DFT results

1. Ta₄Al₃ (space group P6/mmm, hexagonal), neutral nitrogen in an interstitial position, 28-atom host supercell: DFT-r2SCAN largest shift of a host atom 0.444 Å
2. CrPd₃Cu₃, (0001)-oriented film, thickness ≈ 11 Å, indices referred to the ordered cell, V substituted for the outermost Cr: HISS calculated band gap 0.00 eV
3. Ti₂N₂S (space group Cmc2₁, orthorhombic), (010)-oriented surface, 11.8 Å thick layer: optB88-vdW (remark: doubtful: it includes the strain energy of another functional's geometry) surface energy 1.37 J/m²
4. Ca2Sc2Sb2P (space group I4/mmm), (100) surface, 4.8 Å film: DFT-HSE06 calculated band gap 0.00 eV